{"compound": "ordered Cd₀.₂₅Hg₀.₇₅Se", "space_group": "R3m, rhombohedral", "system": "0.5 GPa", "method": "Stillinger-Weber (force field)", "lowest zone-centre optic mode frequency (negative when imaginary) [cm-1]": 33.49}
{"compound": "Mg₄SSeTe₂", "space_group": "P3m1, trigonal", "method": "GGA-PBEsol", "lowest zone-centre optic mode frequency (negative when imaginary) [cm-1]": 28.21, "orientationally averaged electronic relative permittivity ε_r,∞": 5.173, "static refractive index n(0) averaged over directions": 2.274}
{"compound": "In₄Ga₃AlSb₈", "space_group": "P4̄m2, tetragonal", "method": "PET-OMat-S (machine-learned potential)", "lowest zone-centre optic mode frequency (negative when imaginary) [cm-1]": 26.70, "mean phonon thermal conductivity κ_ph at a temperature of 300 K [W/(m·K)]": 8.817, "lattice thermal conductivity perpendicular to the c axis at 300 K [W/(m·K)]": 9.716, "phonon thermal conductivity along the c-axis at 300 K [W/(m·K)]": 7.019, "average lattice thermal conductivity of the isotopically pure crystal at 300 K [W/(m·K)]": 8.877}
{"compound": "LuScCu2O2S2", "space_group": "P4mm", "method": "HSE06 hybrid DFT", "lowest zone-centre optic mode frequency (negative when imaginary) [cm-1]": 28.50}
{"compound": "CsLiCu₂Br₄", "space_group": "I222, orthorhombic", "system": "uniaxially strained by +1% along [100]", "method": "GGA-PBEsol", "lowest zone-centre optic mode frequency (negative when imaginary) [cm-1]": 15.84, "orientationally averaged electronic relative permittivity ε_r,∞": 3.343, "static refractive index n(0) averaged over directions": 1.829}
{"compound": "Ba₂CoAgC", "space_group": "P4/mmm, tetragonal", "system": "6 GPa", "method": "vdW-DF2", "lowest zone-centre optic mode frequency (negative when imaginary) [cm-1]": 36.22}
{"compound": "Sr₂CuO₃", "space_group": "Immm, orthorhombic", "system": "uniaxially strained by +1% along [001]", "method": "PET-MAD-S 1.6 (machine-learned potential)", "lowest zone-centre optic mode frequency (negative when imaginary) [cm-1]": 119.0}
{"compound": "Sr₃PbO₄", "space_group": "Amm2, orthorhombic", "method": "r2SCAN meta-GGA", "lowest zone-centre optic mode frequency (negative when imaginary) [cm-1]": -137.3, "orientationally averaged electronic relative permittivity ε_r,∞": 4.848, "static refractive index n(0) averaged over directions": 2.202}
{"compound": "Zr₃NbGa₂C₂", "space_group": "P3m1, trigonal", "method": "GGA-PBEsol", "lowest zone-centre optic mode frequency (negative when imaginary) [cm-1]": 72.34, "phonon-limited in-plane resistivity ρ_ab at 300 K [micro-ohm cm]": 36.35, "phonon resistivity ρ_ph parallel to c at T = 300 K [micro-ohm cm]": 57.34, "e-ph coupling constant": 0.355, "electron mean free path at 300 K [nm]": 6.130}
{"compound": "Hf₂N₂Se", "space_group": "P6₃/mmc, hexagonal", "system": "biaxially strained by +0.75% in the (0001) plane", "method": "r2SCAN meta-GGA", "lowest zone-centre optic mode frequency (negative when imaginary) [cm-1]": 51.25}
{"compound": "TaTi₂Ru", "space_group": "P4/mmm, tetragonal", "method": "GGA-PBEsol", "lowest zone-centre optic mode frequency (negative when imaginary) [cm-1]": 132.7, "phonon-limited in-plane resistivity ρ_ab at 300 K [micro-ohm cm]": 19.27, "phonon resistivity ρ_ph parallel to c at T = 300 K [micro-ohm cm]": 39.19, "e-ph coupling constant": 0.603, "electron mean free path at 300 K [nm]": 4.240}
{"compound": "Ga₂Al₃PSb₄", "space_group": "R3m, rhombohedral", "system": "under +1.5% shear between [0001] and [112̄0]", "method": "r2SCAN meta-GGA", "lowest zone-centre optic mode frequency (negative when imaginary) [cm-1]": 38.76}
{"compound": "RbAgPo", "space_group": "P4/nmm", "method": "r2SCAN meta-GGA", "lowest zone-centre optic mode frequency (negative when imaginary) [cm-1]": 13.50}
{"compound": "TaNbMo6", "space_group": "P4/mmm", "system": "+2% biaxial strain in the (100) plane", "method": "r2SCAN meta-GGA", "lowest zone-centre optic mode frequency (negative when imaginary) [cm-1]": 118.4}
{"compound": "Mg₃Cd₃Se₂Te₄", "space_group": "P3m1, trigonal", "system": "biaxially strained by +1% in the (0001) plane", "method": "r2SCAN meta-GGA", "lowest zone-centre optic mode frequency (negative when imaginary) [cm-1]": 21.20, "orientationally averaged electronic relative permittivity ε_r,∞": 5.855, "static refractive index n(0) averaged over directions": 2.420}
{"compound": "gamma-SeO2", "space_group": "Pmc21", "method": "rVV10", "lowest zone-centre optic mode frequency (negative when imaginary) [cm-1]": 24.24}
{"compound": "Al2PSb", "space_group": "I-42d", "method": "GGA-PBEsol", "lowest zone-centre optic mode frequency (negative when imaginary) [cm-1]": 79.10, "mean phonon thermal conductivity κ_ph at a temperature of 300 K [W/(m·K)]": 25.06, "lattice thermal conductivity perpendicular to the c axis at 300 K [W/(m·K)]": 25.96, "phonon thermal conductivity along the c-axis at 300 K [W/(m·K)]": 23.26, "average lattice thermal conductivity of the isotopically pure crystal at 300 K [W/(m·K)]": 25.33}
{"compound": "Mn₃Co", "space_group": "Pmmm, orthorhombic", "method": "MEAM (force field)", "lowest zone-centre optic mode frequency (negative when imaginary) [cm-1]": 111.3}
{"compound": "TiCrSi₄C₆", "space_group": "Pmm2, orthorhombic", "method": "r2SCAN meta-GGA", "lowest zone-centre optic mode frequency (negative when imaginary) [cm-1]": 122.4}
{"compound": "Cd6SeTe5", "space_group": "R3", "method": "Stillinger-Weber (force field)", "lowest zone-centre optic mode frequency (negative when imaginary) [cm-1]": 55.85}
{"compound": "Zr₅S₂Se₆Te₂", "space_group": "P3m1, trigonal", "method": "r²SCAN+rVV10", "lowest zone-centre optic mode frequency (negative when imaginary) [cm-1]": 13.86}
{"compound": "AlAsO₄", "space_group": "P2/c, monoclinic", "method": "GGA-PBEsol", "lowest zone-centre optic mode frequency (negative when imaginary) [cm-1]": 224.0, "orientationally averaged electronic relative permittivity ε_r,∞": 4.081, "static refractive index n(0) averaged over directions": 2.020, "experimental value": "AlAsO4 (trigonal, P3121): refractive index = 1.596 (at 589.6 nm)"}
{"compound": "Y2SeH4", "space_group": "R-3m", "method": "HSE06 hybrid DFT", "lowest zone-centre optic mode frequency (negative when imaginary) [cm-1]": 112.4}
{"compound": "MgHg₂ZnTe₄", "space_group": "P4̄m2, tetragonal", "method": "r2SCAN meta-GGA", "lowest zone-centre optic mode frequency (negative when imaginary) [cm-1]": 22.91}
{"compound": "In₃GaP₃Sb", "space_group": "Cm, monoclinic", "method": "GGA-PBEsol", "lowest zone-centre optic mode frequency (negative when imaginary) [cm-1]": 34.80}
{"compound": "Ti₃S₄Te₂", "space_group": "P3m1, trigonal", "system": "in the Zr₃S₄Te₂ lattice", "method": "rVV10", "remark": "doubtful", "lowest zone-centre optic mode frequency (negative when imaginary) [cm-1]": -109.8}
{"compound": "ZrCu₂Ga₂", "space_group": "I4/mmm, tetragonal", "method": "GGA-PBEsol", "lowest zone-centre optic mode frequency (negative when imaginary) [cm-1]": 89.94}
{"compound": "CaAgSeBr", "space_group": "R3̄m, rhombohedral", "method": "r²SCAN+D3(BJ)", "lowest zone-centre optic mode frequency (negative when imaginary) [cm-1]": 38.07}
{"compound": "TiSiC₂", "space_group": "R3m, rhombohedral", "system": "6 GPa", "method": "GGA-PBEsol", "lowest zone-centre optic mode frequency (negative when imaginary) [cm-1]": 158.8, "mean phonon thermal conductivity κ_ph at a temperature of 300 K [W/(m·K)]": 105.2, "lattice thermal conductivity perpendicular to the c axis at 300 K [W/(m·K)]": 130.7, "phonon thermal conductivity along the c-axis at 300 K [W/(m·K)]": 54.10, "average lattice thermal conductivity of the isotopically pure crystal at 300 K [W/(m·K)]": 116.4}
{"compound": "Ta2Si", "space_group": "P-3m1", "system": "-2% biaxial strain in the (10-10) plane", "method": "MACE-MPA-0 (machine-learned potential)", "lowest zone-centre optic mode frequency (negative when imaginary) [cm-1]": 97.06}
{"compound": "monoclinic In₂Ge₂O₇", "system": "under +1.2% shear between [100] and [010]", "method": "HSE06 hybrid DFT", "lowest zone-centre optic mode frequency (negative when imaginary) [cm-1]": 43.49}
{"compound": "ordered Ge₀.₂₅Sn₀.₆₂₅Si₀.₁₂₅", "space_group": "Cmm2, orthorhombic", "system": "biaxially strained by +3% in the (001) plane", "method": "SevenNet-0 (machine-learned potential)", "lowest zone-centre optic mode frequency (negative when imaginary) [cm-1]": 33.25}